DFT results

Compound; Space group; Case; Method; Remark; Result
hafnium zirconate; #7; complex formed by Al substituting for Hf and Ta substituting for Hf (Al_Hf–Ta_Hf), modeled as an ordered alloy; PBE0; "some electrons of Al_Hf–Ta_Hf(-4) may be the host's own; Al_Hf–Ta_Hf(-4) may not be converged; some electrons of Ta_Hf(-3) may be the host's own"; association energy for Al_Hf^{-} + Ta_Hf^{3-} ⇌ (Al_Hf-Ta_Hf)^{4-} (positive means attraction) -0.22 eV
Ge(SeO3)2; #14; F substituting for O (F_O), at (0.29, 0.71, 0.59) on a 4e lattice site; r2SCAN with HSE06 band edges; -; "E(+/0) - E_VBM 2.69 eV; E_CBM - E(+/0) 3.14 eV; E(0/-) - E_VBM 4.19 eV; E_CBM - E(0/-) 1.64 eV"
PbY2I2; #166; -; r2SCAN+rVV10; -; "nearest-neighbour Pb–Y distance 3.05 Å; nearest-neighbour Y–I distance 3.18 Å"
ScFe2 (110) surface; #227; terminated by half a plane of Fe over ScFe; r²SCAN; -; workfunction 3.77 eV